According to PBEsol, Ca2FeCo3Si2P2 (space group C2) (+1.2% biaxial strain in the (001) plane) has a density of states within about 0.2 eV of the Fermi energy of 0.498 states/eV per atom, an E_strained − E_unstrained of 3.457 meV per atom and a half-trace of the in-plane stress tensor (compression negative) of 3.125 GPa.

According to r²SCAN, AuCu2AsSe4 (space group I-42m, tetragonal) (remark: doubtful: the cell and its end members may not have kept one structure) has an energy relative to the composition-weighted average of Cu3AsSe4 and Au3AsSe4 in their I-42m forms of -4.212 meV per atom.

According to LDA, Al2CuPt (space group Cmme, orthorhombic) (remark: doubtful: it includes the strain energy of another functional's geometry) has a ΔHf of -0.63 eV atom⁻¹.

According to PET-MAD-S 1.6+D3(BJ) (machine-learned potential), AlClBrI (space group P21/m) has a volume per atom of 35.1 Å3/atom.

At the TM level, AgLaCaSeTe2 (space group Cmcm, orthorhombic) (on the lattice of SrLaAgSeTe2) shows a calculated direct band gap of 1.213 eV.

At the r2SCAN+rVV10 level, GaAl2P2Sb (space group Imm2) shows a calculated direct band gap of 1.040 eV.

According to PBEsol, ZnPt4La (space group F-43m, cubic) has a calculated band gap of 0.00 eV.

According to r²SCAN, Mo2HfSi2C5 (space group P3m1, trigonal) has a lowest zone-center optical phonon frequency (negative if imaginary) of 37.06 cm^-1.

At the LAK level, Cr3Si-type SnMo3 shows a volume per atom of 17.2 Å3/atom.

According to PBEsol, MgLaScCd (space group Imm2) has a density of states within about 0.4 eV of the Fermi energy of 1.085 states/eV per atom and a largest normal-mode wavenumber at the simulation cell's Brillouin-zone center of 215.9 cm^-1.

According to PBEsol, AlCd2KSe4 (space group I-4, tetragonal) (at 2 GPa) has a volume per atom of 28.1 Å3/atom.

At the LDA level, LaCaS2 (space group P4/mmm, tetragonal) (remark: without LO-TO splitting) shows a highest optical phonon frequency at Γ of 287 cm^-1.